First-principles data

r2SCAN gives NiGeS (Pca21, orthorhombic) (remark: signs depend on the cell's orientation) a piezoelectric modulus d15 of -0.4 pC/N, a piezoelectric modulus d24 of -2.4 pC/N, a piezoelectric modulus d31 of -1.5 pC/N, a piezoelectric modulus d32 of 0.0 pC/N and a piezoelectric modulus d33 of 0.5 pC/N.
r2SCAN gives Na2BaSi2O6 (P21, monoclinic) (remark: signs depend on the cell's orientation) a piezoelectric modulus d34 of 0.8 pC/N and a piezoelectric modulus d36 of 1.7 pC/N.
r2SCAN+U and HSE06 gives V2MoSiO6 (P1) (remark: signs depend on the cell's orientation) a piezoelectric modulus d31 of 0.2 pC/N, a piezoelectric modulus d32 of -0.2 pC/N, a piezoelectric modulus d33 of 1.3 pC/N, a piezoelectric modulus d34 of 0.5 pC/N, a piezoelectric modulus d35 of 0.3 pC/N and a piezoelectric modulus d36 of 1.0 pC/N.
r2SCAN+rVV10 and PBEsol+U gives Zn2MnTe3 (Cc, monoclinic) (remark: signs depend on the cell's orientation) a piezoelectric modulus d31 of 0.3 pC/N, a piezoelectric modulus d32 of 0.3 pC/N, a piezoelectric modulus d33 of -0.7 pC/N and a piezoelectric modulus d35 of 0.2 pC/N.
r2SCAN predicts that Ca2Nb2O7 (P21) (remark: signs depend on the cell's orientation) has a piezoelectric modulus d14 of -0.8 pC/N, a piezoelectric modulus d16 of 5.0 pC/N, a piezoelectric modulus d21 of -2.8 pC/N, a piezoelectric modulus d22 of 8.6 pC/N, a piezoelectric modulus d23 of -2.2 pC/N and a piezoelectric modulus d25 of 0.3 pC/N.
r2SCAN gives Na3Y3(BO3)4 (P63mc) (remark: signs depend on the cell's orientation) a piezoelectric modulus d15 of -0.4 pC/N, a piezoelectric modulus d31 of -1.3 pC/N and a piezoelectric modulus d33 of 7.3 pC/N.
r2SCAN+rVV10 and r2SCAN gives BaS3 (P21212, orthorhombic) (remark: signs depend on the cell's orientation) a piezoelectric modulus d14 of 3.7 pC/N, a piezoelectric modulus d25 of 2.7 pC/N and a piezoelectric modulus d36 of 0.3 pC/N.
r2SCAN+U and HSE06 gives Ca5Co2Sc2O12 (C2, monoclinic) (remark: signs depend on the cell's orientation) a piezoelectric modulus d34 of 2.0 pC/N and a piezoelectric modulus d36 of -1.0 pC/N.
r2SCAN+rVV10 and r2SCAN gives AgAl5Se8 (P-42m, tetragonal) (remark: signs depend on the cell's orientation) a piezoelectric modulus d14 of -5.0 pC/N and a piezoelectric modulus d36 of -4.1 pC/N.
r2SCAN predicts that orthorhombic ε-Ga2O3 (remark: signs depend on the cell's orientation) has a piezoelectric modulus d15 of 15.3 pC/N, a piezoelectric modulus d24 of 2.9 pC/N, a piezoelectric modulus d31 of 0.2 pC/N, a piezoelectric modulus d32 of -3.6 pC/N and a piezoelectric modulus d33 of 4.6 pC/N.
r2SCAN gives Ca2NbO3N (Cmc21, orthorhombic) (remark: signs depend on the cell's orientation) a piezoelectric modulus d15 of -0.7 pC/N, a piezoelectric modulus d24 of 8.1 pC/N, a piezoelectric modulus d31 of -17.5 pC/N, a piezoelectric modulus d32 of 11.3 pC/N and a piezoelectric modulus d33 of 18.9 pC/N.
r2SCAN gives ZnBe2Te3 (Cc) (remark: signs depend on the cell's orientation) a piezoelectric modulus d31 of 1.1 pC/N, a piezoelectric modulus d32 of 1.3 pC/N, a piezoelectric modulus d33 of -2.4 pC/N and a piezoelectric modulus d35 of 0.1 pC/N.
r2SCAN+rVV10 and r2SCAN gives NaSnP (P63mc, hexagonal) (remark: signs depend on the cell's orientation) a piezoelectric modulus d15 of -16.9 pC/N, a piezoelectric modulus d31 of -2.1 pC/N and a piezoelectric modulus d33 of -1.6 pC/N.
r2SCAN predicts that LaPtSbO6 (P312, trigonal) (remark: signs depend on the cell's orientation) has a piezoelectric modulus d14 of 4.9 pC/N and a piezoelectric modulus d22 of -3.7 pC/N.
r2SCAN gives Lu3AlO6 (Cmc21, orthorhombic) (remark: signs depend on the cell's orientation) a piezoelectric modulus d15 of 6.6 pC/N, a piezoelectric modulus d24 of 3.5 pC/N, a piezoelectric modulus d31 of -0.3 pC/N, a piezoelectric modulus d32 of -1.9 pC/N and a piezoelectric modulus d33 of 1.9 pC/N.
r2SCAN predicts that Bi2Cu2O2SeS (P4mm, tetragonal) (remark: signs depend on the cell's orientation) has a piezoelectric modulus d15 of 18.4 pC/N, a piezoelectric modulus d31 of 0.7 pC/N and a piezoelectric modulus d33 of 7.7 pC/N.
r2SCAN+rVV10 and r2SCAN predicts that SrCaMgP2 (Cmc21, orthorhombic) (remark: signs depend on the cell's orientation) has a piezoelectric modulus d15 of 1.1 pC/N, a piezoelectric modulus d24 of 6.5 pC/N, a piezoelectric modulus d31 of -0.1 pC/N, a piezoelectric modulus d32 of 14.0 pC/N and a piezoelectric modulus d33 of -23.0 pC/N.
r2SCAN predicts that BaTi2O5 (C2) (remark: signs depend on the cell's orientation) has a piezoelectric modulus d14 of -1.7 pC/N, a piezoelectric modulus d16 of -1.4 pC/N, a piezoelectric modulus d21 of 1.8 pC/N, a piezoelectric modulus d22 of -9.9 pC/N, a piezoelectric modulus d23 of 4.2 pC/N and a piezoelectric modulus d25 of -1.9 pC/N.
r2SCAN gives LiBeSb (P63mc, hexagonal) (remark: signs depend on the cell's orientation) a piezoelectric modulus d15 of 0.3 pC/N, a piezoelectric modulus d31 of -2.6 pC/N and a piezoelectric modulus d33 of 6.7 pC/N.
r2SCAN+rVV10 and r2SCAN gives AsSe2 (C2, monoclinic) (remark: signs depend on the cell's orientation) a piezoelectric modulus d34 of -16.5 pC/N and a piezoelectric modulus d36 of -1.4 pC/N.
r2SCAN+rVV10 and r2SCAN predicts that GaGeSbSe (P3m1, trigonal) (remark: signs depend on the cell's orientation) has a piezoelectric modulus d15 of -3.1 pC/N, a piezoelectric modulus d22 of 4.1 pC/N, a piezoelectric modulus d31 of 3.4 pC/N and a piezoelectric modulus d33 of -10.9 pC/N.
r2SCAN predicts that ZnInGaSeS3 (P1) (remark: signs depend on the cell's orientation) has a piezoelectric modulus d31 of 1.7 pC/N, a piezoelectric modulus d32 of -2.0 pC/N, a piezoelectric modulus d33 of 0.1 pC/N, a piezoelectric modulus d34 of 0.4 pC/N, a piezoelectric modulus d35 of 1.0 pC/N and a piezoelectric modulus d36 of -7.1 pC/N.
r2SCAN gives K3La(AsO4)2 (P21, monoclinic) (remark: signs depend on the cell's orientation) a piezoelectric modulus d14 of 1.3 pC/N, a piezoelectric modulus d16 of -2.1 pC/N, a piezoelectric modulus d21 of -2.7 pC/N, a piezoelectric modulus d22 of 5.5 pC/N, a piezoelectric modulus d23 of -1.1 pC/N and a piezoelectric modulus d25 of 5.1 pC/N.
r2SCAN gives LuY3O6 (C2) (remark: signs depend on the cell's orientation) a piezoelectric modulus d34 of 0.5 pC/N and a piezoelectric modulus d36 of 0.0 pC/N.